* MgTi5Rh6 (Immm, orthorhombic): r2SCAN intraband plasma frequency 3.49 eV, RMS Fermi velocity 2.63 ×10⁵ m/s, bulk resistivity × electron mean free path 11.6 ×10⁻¹⁶ Ω m², lowest Drude plasma frequency 2.83 eV, maximum plasma frequency 3.94 eV, resistivity × MFP along the best axis 9.62 ×10⁻¹⁶ Ω m²
* C16H9NO2S (P-1, triclinic): r2SCAN+rVV10 m*h (7° off [101]) 1.6 m0, m*h (15° off [10−1]) 8.9 m0, effective mass of holes at 8° to the ac-plane normal 15 m0